First-principles data

| Formula | System | Theory | Remark | Log10 of the defect's diffusivity in cm²/s (at 100 °C, Fermi level at the conduction band minimum, with trapping at charge 0) | Log10 of the defect's diffusivity in cm²/s (at 200 °C, Fermi level at the conduction band minimum, with trapping at charge 0) | Log10 of the defect's diffusivity in cm²/s (at 300 °C, Fermi level at the conduction band minimum, with trapping at charge 0) | Log10 of the defect's diffusivity in cm²/s (at 400 °C, Fermi level at the conduction band minimum, with trapping at charge 0) |
|---|---|---|---|---|---|---|---|
| V_O in a-InGaZnO4 (cooling rate 270 K/ps) | N = 168 atoms, sample 6 | HISS + transition-state theory with r2SCAN prefactors | a learned potential made the glass; not checked against measurements; the highest saddle's energy is only estimated | -22.1 | -17.7 | -14.7 | -12.7 |